Computed values

1. Fe₈GeSi₃Zr₂ (Amm2): HISS electronic DOS in a window of about ±0.4 eV centered on the Fermi energy 0.286 states/eV per atom, spin polarization P close to the Fermi level -25.54 %, highest spin magnetic moment among all atomic sites 3.179 Bohr magnetons
2. L12 Pt3Ag (Pm-3m), Ti substituting for Ag, 1 in 8: BLYP electronic DOS in a window of about ±0.4 eV centered on the Fermi energy 0.856 states/eV per atom
3. Nb₇P₈Ta (Cmm2), neutral niobium vacancy (site 1 of 4), 32-atom cell: PBEsol electronic DOS in a window of about ±0.4 eV centered on the Fermi energy 0.420 states/eV per atom
4. B₂Ta₃ (P4/mbm), titanium atom occupying a tantalum lattice site (12-fold site), 1 in 18: r2SCAN+D3(BJ) electronic DOS in a window of about ±0.4 eV centered on the Fermi energy 0.300 states/eV per atom
5. MoNbP₃Ta (Cm): vdW-DF3-opt1 electronic DOS in a window of about ±0.4 eV centered on the Fermi energy 0.391 states/eV per atom
6. MgNiSi (P4/nmm): HSE06 electronic DOS in a window of about ±0.4 eV centered on the Fermi energy 0.379 states/eV per atom
7. BiMg₃Pt₁₂ (P4/mmm), neutral magnesium vacancy (site 2 of 2), 32-atom cell: PBEsol electronic DOS in a window of about ±0.4 eV centered on the Fermi energy 0.710 states/eV per atom
8. Fe3Ge (Pm-3m), Ru substituting for Ge, 1 in 8: HSE06 electronic DOS in a window of about ±0.4 eV centered on the Fermi energy 0.436 states/eV per atom, spin polarization P close to the Fermi level -38.18 %, highest spin magnetic moment among all atomic sites 3.133 Bohr magnetons